First-principles data

GGA-PBEsol predicts that Sb_Mg in magnesium cadmium zinc telluride (Mg2CdZn2Te5) (space group I-4m2) (site fraction 1/6) (remark: doubtful: it relaxed to a cell whose proportions differ from the given one's by over 8%) has a net spin magnetization integrated over the cell of 1 Bohr magnetons and a largest atomic spin magnetic moment of 0.312 Bohr magnetons.
r²SCAN predicts that Ga_Ni in wolframite-type MoNiO4 (space group P2/c) (site fraction 1/4) (remark: not the ground state) has a cell parameter a of 4.565 Å, a length of lattice vector b of 5.633 Å, a c of 4.879 Å, an average of the 6 shortest interatomic distances from the doping site of 1.990 Å and an atomic volume change ΔΩ/Ω0 of -0.299 %.